DFT results

With MACE-MPA-0 (machine-learned potential), we obtain for AlHf$_{4}$B$_{2}$Te (P$\bar{6}$m2, no. 187) an elastic constant C44 of 96.31 GPa, a Poisson's ratio (Hill average) of 0.274, a longitudinal speed of sound in a polycrystal of 4.808 km/s, a transverse speed of sound in a polycrystal of 2.683 km/s and an elastic Debye temperature of 337.9 K.

Calculations on In$_{3}$BP$_{3}$Sb (Amm2, no. 38) with r2SCAN meta-GGA (remark: without LO-TO splitting) yield a highest zone-center phonon frequency of 582 cm⁻¹.

With r2SCAN meta-GGA, we obtain for FePtNi (I4mm) an elastic constant C12 of 129.7 GPa, an elastic constant C13 of 190.9 GPa, an elastic constant C33 of 266.5 GPa, an elastic constant C44 of 110.9 GPa, a largest spin moment on one atom of 3.213 μB and a Poisson's ratio (Hill average) of 0.343.

Calculations on Pt$_{9}$NiMn$_{2}$ (P$\bar{3}$m1, no. 164) (+1.6% biaxial strain in the (0001) plane) with AM05 yield a net magnetic moment of 0.79 μB per atom.

Calculations on TiSn$_{2}$Te$_{6}$ (P$\bar{3}$m1, no. 164) with r2SCAN+D3(BJ) yield a density of states within about 0.2 eV of the Fermi level of 0.380 states/eV per atom.

With r2SCAN+D3(BJ), we obtain for CdLi$_{4}$N$_{2}$ (R$\bar{3}$m, no. 166) a formation energy of -0.38 eV per atom.

Calculations on Ag2SnGeBr6 (R3) with DFT (PBEsol) yield a volume of 28.8 Å³ per atom.

Calculations on Pt$_{2}$TaMg (P4/mmm, no. 123) with r2SCAN meta-GGA yield a density of 15.63 g/cm³, a mean distance to the nearest neighbour of 2.778 Å, a lattice constant a of 2.880 Å, a lattice constant c of 7.622 Å and a mean distance from the Pt site to its 14 nearest neighbours of 2.961 Å.